Simulation summary

We ran r2SCAN+rVV10 on PuTl₂O₂Cl₄ in C2/m, #12 and found that its shear modulus μ is 7.8 GPa, its E is 21.1 GPa, its negative ratio of transverse to axial strain is 0.35, its crystal density is 6.20 g/cm³, its bulk modulus of elasticity is 21.4 GPa and its universal elastic anisotropy index is 1.7.
When Rh4SiP in R-3m is calculated with r2SCAN (remark: metallic, and in good metals electrons carry most of the heat), the electronic thermal conductivity κe at 300 K estimated using the Wiedemann-Franz law is 120 W m⁻¹ K⁻¹, the bulk-to-shear modulus ratio is 3.28, the longitudinal acoustic velocity is 6.00 km/s, the shear wave velocity is 2.79 km/s, the mean acoustic wave velocity is 3.14 km/s, the θ_Debye is 387 K and the minimum lattice contribution to the thermal conductivity is 1.1 W m⁻¹ K⁻¹.
When Mo₂Ti₄C₃S₃ in C2/c, #15 is calculated with r2SCAN, the n(S 3p) per atom summed over filled states is 4.6 and the DOS-weighted average of E − EF over occupied S 3p states is -5.41 eV.
When CrFeO₂Cl₂ in Pmm2, #25 is calculated with r2SCAN+U+rVV10 shifted to the HSE06 gap, the a-axis refractive index at 589 nm is 2.23, the nb(589 nm) is 2.14 and the refractive index nc at 589 nm is 2.12.
When C14H13AuCl2N4O2 in P-1 is calculated with r2SCAN+rVV10, the n(Au 5d) per atom summed over filled states is 8.9, the gold 5d band centre (filled states only, valence band top at zero) is -4.34 eV, the n(C 2p) per atom summed over filled states is 2.7, the carbon 2p band centre (filled states only, valence band top at zero) is -5.05 eV, the n(O 2p) per atom summed over filled states is 4.7 and the oxygen 2p band centre (filled states only, valence band top at zero) is -2.62 eV.
When Mn₃CoN₄ in I-42m, #121 is calculated with r2SCAN, the mean imaginary dielectric constant ε₂ due to interband transitions at wavelengths of 800 to 2500 nm is 29.
When HfCrAgS₄ in Cm, #8 is calculated with r2SCAN, the magnitude of ms(Cr) with SOC is 2.76 μ_B.
When Pt₅K in P6/mmm, #191 is calculated with r2SCAN, the 5d-projected local density of states at the Fermi level per eV per platinum atom is 0.80.
When Bi₂Rh₂TiZr in Pm, #6 is calculated with r2SCAN, the ΔE(VB1–VB2) is 0.00 eV.
When Fe₂NiKCl₈ in C2/m, #12 is calculated with r2SCAN+U+rVV10, the n(K 3p) per atom summed over filled states is 6.0, the DOS-weighted average of E − EF over occupied K 3p states is -12.89 eV, the n(Ni 3d) per atom summed over filled states is 8.3, the DOS-weighted average of E − EF over occupied Ni 3d states is -4.47 eV, the n(Fe 3d) per atom summed over filled states is 6.0 and the DOS-weighted average of E − EF over occupied Fe 3d states is -5.51 eV.
We ran r2SCAN+rVV10 on Ca3MgSe4 in P4/mmm and found that its bulk-to-shear modulus ratio is 1.46, its longitudinal acoustic velocity is 5.25 km/s, its shear wave velocity is 3.14 km/s, its mean acoustic wave velocity is 3.47 km/s, its θ_Debye is 356 K and its minimum lattice contribution to the thermal conductivity is 0.76 W m⁻¹ K⁻¹.
We ran r2SCAN+U on mitscherlichite (K₂CuCl₄·2H₂O) and found that its spontaneous magnetization is 0.054 T.
When AlAcTeO₆ in P-31c, #163 is calculated with r2SCAN, the mean Bader atomic volume of aluminum is 3.2 Å3, the mean Bader atomic volume of actinium is 22.4 Å3, the mean Bader atomic volume of tellurium is 8.4 Å3 and the mean Bader atomic volume of oxygen is 14.6 Å3.
We ran r2SCAN on BiAu₃Ca₂ in Pmm2, #25 and found that its resistivity–mean free path product along the worst axis is 23.8 ×10⁻¹⁶ Ω m².
We ran r2SCAN on RuMg₂Sc₃ in Cmmm, #65 and found that its shear modulus μ is 37.8 GPa, its E is 95.4 GPa, its negative ratio of transverse to axial strain is 0.26, its crystal density is 3.78 g/cm³, its bulk modulus of elasticity is 64.5 GPa and its universal elastic anisotropy index is 1.1.
We ran r2SCAN+rVV10 on BiTl₃I₄Br₂ in C2, #5 and found that its Br quadrupolar coupling magnitude is 123 MHz and its maximum bromine nuclear quadrupole resonance (NQR) frequency is 63.9 MHz.